crystal & space group & case & theory & remark & result \\
\hline
VSi2 & P6222 & free-standing 0.63 nm thick (0001) film, 3 atomic layers & PBEsol on rescaled r2SCAN geometries & not checked against measurements & E − E$_{bulk}$ per atom at 0 K 0.589 eV/atom; excess energy per unit nominal surface area at 0 K 2.39 J/m² \\
RuAl (ruthenium aluminide) & Pm$\bar{3}$m & isolated [100] nanowire with a diameter of 1.84 nm, made, 60 atoms per unit cell, composition Al$_{30}$Ru$_{30}$ & r2SCAN & not checked against measurements; magnetic here, unlike the bulk, perhaps spuriously & E − E$_{bulk}$ per atom at 0 K 0.475 eV/atom; excess energy per unit nominal surface area at 0 K 2.64 J/m² \\
Ir (iridium) & Fm$\bar{3}$m & unsupported (111) film with a thickness of 1.78 nm, made, 8 monolayers & RPBE on rescaled r2SCAN geometries & not checked against measurements & E − E$_{bulk}$ per atom at 0 K 0.211 eV/atom; excess energy per unit nominal surface area at 0 K 2.07 J/m² \\
TiSi$_{2}$ (titanium disilicide) & Fddd & isolated [010] nanowire with a diameter of 0.81 nm, made, a < b < c setting, 30 atoms per wire unit cell, composition Ti$_{10}$Si$_{20}$ & RPBE on rescaled r2SCAN geometries & not checked against measurements; partly reconstructed from the ideal cut & E − E$_{bulk}$ per atom at 0 K 0.725 eV/atom; excess energy per unit nominal surface area at 0 K 1.64 J/m² \\
TaN (tantalum nitride) & P$\bar{6}$m2 & isolated [10$\bar{1}$0] nanowire with a diameter of 0.99 nm, made, 36 atoms per unit cell, composition Ta$_{18}$N$_{18}$ & RPBE on rescaled r2SCAN geometries & not checked against measurements & E − E$_{bulk}$ per atom at 0 K 0.819 eV/atom; excess energy per unit nominal surface area at 0 K 2.95 J/m² \\
Ta (tantalum) & Im$\bar{3}$m & unsupported (110) film with a thickness of 0.94 nm, made, 4 monolayers & RPBE on rescaled r2SCAN geometries & not checked against measurements & E − E$_{bulk}$ per atom at 0 K 0.542 eV/atom; excess energy per unit nominal surface area at 0 K 2.20 J/m² \\
RhAl (rhodium aluminide) & Pm$\bar{3}$m & isolated [110] nanowire with a diameter of 0.8 nm, made, 16 atoms per unit cell, composition Al$_{8}$Rh$_{8}$ & r2SCAN & not checked against measurements & E − E$_{bulk}$ per atom at 0 K 1.075 eV/atom; excess energy per unit nominal surface area at 0 K 2.61 J/m² \\
NiSi2 & Fm-3m & free-standing 0.47 nm diameter [110] nanowire, 5 atoms per repeat, as Ni2Si3 & RPBE on rescaled r2SCAN geometries & not checked against measurements & energy ΔE above the bulk crystal at T = 0 K with Ni metal as the reservoir for atoms in excess of stoichiometry 0.946 eV/atom; nominal-area surface energy γ (0 K, excess atoms at the chemical potential of bulk Ni metal) 1.31 J/m² \\
Co (cobalt) & Fm$\bar{3}$m & unsupported (111) film with a thickness of 0.4 nm, made, 2 monolayers & PBEsol & not checked against measurements & E − E$_{bulk}$ per atom at 0 K 0.776 eV/atom; excess energy per unit nominal surface area at 0 K 2.40 J/m² \\
TiAl & P4/mmm & free-standing 0.78 nm diameter [001] nanowire, indices of the four-atom cell, 12 atoms per repeat, as Al6Ti6 & RPBE on rescaled r2SCAN geometries & not checked against measurements & E − E$_{bulk}$ per atom at 0 K 0.996 eV/atom; excess energy per unit nominal surface area at 0 K 1.89 J/m² \\
RhSi (rhodium silicide) & P2$_{1}$3 & isolated [100] nanowire with a diameter of 0.59 nm, made, 10 atoms per unit cell, composition Rh$_{5}$Si$_{5}$ & r2SCAN & not checked against measurements; partly reconstructed from the ideal cut & E − E$_{bulk}$ per atom at 0 K 0.893 eV/atom; excess energy per unit nominal surface area at 0 K 1.64 J/m² \\
Cu & Fm-3m & free-standing 4.95 nm thick (111) film, 24 atomic layers & PBEsol on rescaled r2SCAN geometries & not checked against measurements & E − E$_{bulk}$ per atom at 0 K 0.046 eV/atom; excess energy per unit nominal surface area at 0 K 1.61 J/m² \\